r²SCAN run on hexagonal LiO finished: electron effective mass = 0.93 m0
PBEsol run on BaAl2Ga2O7 in P63/m, at 3 GPa finished: electron effective mass = 0.36 m0
PBEsol run on beta-cristobalite O₂Si in I4̄2d, shear strain of +6.75% between the [100] and [001] directions finished: electron effective mass = 0.55 m0; vs experimental value: O2Si (amorphous): electron mass = 0.5 m_e (film, tunnelling effective mass, thermally grown thin oxide, Fowler-Nordheim tunnelling)
AM05 run on tin lanthanum tantalum oxide (Sn₂LaTaO₆) in R3̄ finished: electron effective mass = 0.46 m0